rhombohedral CsTcCl6 [R-3m] was studied in DFT-PBEsol (remark: doubtful: the average over energy may be far from the value at the Fermi level itself, and can even change the other way), where its electronic density of states near the Fermi level (within about 0.4 eV) equals 0.866 states/eV per atom.

The (110) surface of TiRuFeAl [F-43m] (8.4 Å film) was studied in DFT (LDA) (remark: doubtful: it includes the strain energy of another functional's geometry), where its surface energy σ equals 2.9 J m-2.

orthorhombic Pb3SeTe2(0 0 1) [Immm] (20.1 Å thick film) was studied in DFT-r2SCAN, where its calculated electronic band gap equals 0.5 eV.

MgAg2Zn [Fm-3m] was studied in DFT-r2SCAN, where its E_f equals -0.1 eV/atom.

clinopyroxene MnGeO3(0 0 1) (7.7 Å thick film) was studied in HISS (remark: not the ground state), where its magnetization M equals 1.0 μB per atom.

Within DFT-r2SCAN, a (10-10) film of TiCoGe (about 10 Å thick (on the ordered crystal's own axes), with Mo for the outermost Co) is found to have an electron work function of 4.2 eV.

The (010) surface of ZrNiB4 [Cmmm] (9.1 Å film) was studied in DFT-PBEsol, where its surface energy σ equals 2.9 J m-2.

Ge_Cd⁰ in tetragonal Na2CdGeO4 [I-4] (40-atom simulation cell, with respect to the elemental phases) was studied in DFT-PBEsol, where its energy of formation equals 0.6 eV.

monoclinic Ba8AuIn2(0 0 1) [C2/m] (22.7 Å thick film) was studied in DFT-r2SCAN, where its surface energy σ equals 0.5 J m-2.

Within DFT-HSE06, H_i⁰ in orthorhombic Ca4Al3Si [Pmm2] (32-atom supercell) is found to have an electronic density of states near the Fermi level (within about 0.4 eV) of 0.411 states/eV per atom.

Within DFT-r2SCAN, trigonal Li2NiO2(0001) [P-3m1] (9.9 Å thick film) is found to have a magnetization M of 0.4 μB per atom.

Co substituting for Cu in stannite Cu2ZnGeS4 [I-42m] (1 in 10) was studied in DFT-r2SCAN, where its net spin magnetisation per cell equals 2 μ_B and its maximum site-projected spin moment equals 1.814 μ_B.

rhombohedral AuIn2Sn2Sb(11-20) [R-3m] (5.4 Å thick film) was studied in HSEsol, where its electron work function equals 4.1 eV.

Within DFT-HSE06, MgHgCd6S4Se4 [Pm] is found to have an average distance between Hg and its 4 nearest neighbours of 2.634 Å and an average distance between Mg and its 4 nearest neighbours of 2.537 Å.

orthorhombic K2CuVS4(1 0 0) [Fddd] (4.0 Å thick film) was studied in DFT-PBEsol, where its electron affinity (EA) equals 3.7 eV.

rhombohedral K2FeRuO6 [R3m] was studied in SCAN+rVV10, where its electronic density of states near the Fermi level (within about 0.4 eV) equals 0.178 states/eV per atom, its spin polarization near EF equals 0.70 % and its maximum site-projected spin moment equals 1.647 μ_B.

trigonal MgPb2S2Se(11-20) [P3m1] (4.1 Å thick film) was studied in DFT-HSE06, where its calculated electronic band gap equals 3.1 eV.

Within DFT-r2SCAN, rhombohedral Co(0001) [R-3m] (14.7 Å thick film) (remark: doubtful) is found to have a spin polarization near EF of -63.46 %.

An ultrathin sheet of Zr6PS9Te2 (intermediate pair) was studied in DFT-r2SCAN, where its a-axis lattice constant equals 12.95 Å, its b equals 22.54 Å, its vertical height h between the lowest and highest atoms equals 3.543 Å and its d_min(P–P) equals 5.530 Å.

orthorhombic ordered CdS0.5Se0.5(1 0 0) [Pmmn] (7.8 Å thick film) was studied in DFT-HSE06, where its electron affinity (EA) equals 4.6 eV.

Zr substituting for Ti in Mg2TiO4 [P4122] (1 in 4) was studied in LC-ωPBE, where its calculated maximum gap around the Fermi energy equals 10.74 eV and its calculated HOMO-LUMO gap equals 10.74 eV.

Within mTASK, 2H-BaNiO3 [P6_3/mmc] is found to have a calculated maximum gap around the Fermi energy of 2.042 eV and a calculated HOMO-LUMO gap of 2.042 eV.

monoclinic Zn2Ga2Al3(1 0 0) [C2/m] (11.4 Å thick film) was studied in DFT-HSE06, where its calculated electronic band gap equals 0.0 eV.

monoclinic Pd7AuIn4 [Cm] (intermediate pair) was studied in DFT-HSE06 (remark: doubtful: it includes the strain energy of another functional's geometry), where its pairwise interaction energy ΔE_int (positive = repulsive) equals 0.084 eV.